{"compound": "Ti-Cu-Sn compound Ti2Cu4Sn3", "space_group": "P3m1", "method": "r2SCAN", "density [g cm⁻³]": 7.31, "formation energy with respect to competing phases [meV per atom]": 96, "energy of cohesion [eV atom⁻¹]": 3.93, "total density of states (TDOS) at EF [per eV per atom]": 0.53}
{"compound": "strontium chromium osmium oxide (Sr2CrOsO6)", "space_group": "P4/mcc", "system": "transition: Néel", "method": "r2SCAN+U fit to orders", "mean-field Néel temperature T_N from energy mapping [K]": 911, "θCW (fit to energies of magnetic configurations) [K]": -1243, "magnon band width W_mag (fit to spin configurations) [meV]": 173, "spin-wave velocity (total-energy mapping) [km s⁻¹]": 57.0}
{"compound": "LiHC2O4·H2O", "space_group": "P1", "method": "G0W0@r2SCAN", "smallest direct quasiparticle gap from G0W0 on top of r2SCAN [eV]": 7.44, "Eg,dir − Eg (G0W0 on r2SCAN) [eV]": 0.11}
{"compound": "barium rhenium oxide (BaReO3)", "space_group": "Pm-3m", "method": "HSE06", "E_form [eV atom⁻¹]": -2.14}
{"compound": "cesium platinum arsenide (Cs2PtAs2)", "space_group": "Cmcm", "method": "an optimally tuned hybrid (PBE-based)", "tuned short-range Fock exchange fraction α [%]": 20.0, "Wannier function spread (tuning orbital) [Å²]": 2.05}
{"compound": "GeNb2O6", "space_group": "Cc", "method": "r2SCAN", "density [g cm⁻³]": 5.14, "formation energy with respect to competing phases [meV per atom]": 17, "energy of cohesion [eV atom⁻¹]": 6.29}
{"compound": "potassium scandium titanium oxide (KScTi2O6)", "space_group": "Pmc21", "method": "r2SCAN", "magnetic moment [μB per atom]": 0.00}
{"compound": "Sc2ZrSe4S", "space_group": "C2/m", "method": "HSE06", "theoretical min. direct gap [eV]": 1.43}
{"compound": "Fe2MoO4 (molybdenum ferrite)", "space_group": "P4122", "method": "r2SCAN+U", "cell volume per atom [Å³ per atom]": 11.6}
{"compound": "UHTe", "space_group": "P4/nmm", "method": "PBE", "E_form [eV atom⁻¹]": -0.55}
{"compound": "NiO(OH)", "space_group": "Pmn21", "method": "r2SCAN", "E_form [eV atom⁻¹]": -1.07, "expt.": "NiO(OH) (phase not stated): formation enthalpy = -391.2 kJ/mol, or -1.014 eV/atom (298 K)"}
{"compound": "Sr2MgTeO6", "space_group": "P21/c", "method": "PBE", "theoretical band gap Eg [eV]": 2.50}